Computed values

- Ru(EtCp)2 adsorbed on fluorinated α-Al2O3(0001), with 15.3 bridging F per nm², coverage 0.73 per nm², intact: r²SCAN+rVV10 E_def(surface) 0.00 eV, adsorbate deformation energy 0.01 eV, adsorbate-slab interaction energy, excluding deformation energies -0.62 eV, ΔE_c,nl on adsorption (nonlocal dispersion term) -0.50 eV
- 2,2,6,6-tetramethyl-3,5-heptanedione (enol) adsorbed on TiN(111), with a full layer of O in the places of the next N, coverage 0.68 per nm², intact: r²SCAN+rVV10 (remark: an idealized termination; a bond of the surface opens) E_def(surface) 1.50 eV, adsorbate deformation energy 0.35 eV, adsorbate-slab interaction energy, excluding deformation energies -3.21 eV, ΔE_c,nl on adsorption (nonlocal dispersion term) -0.61 eV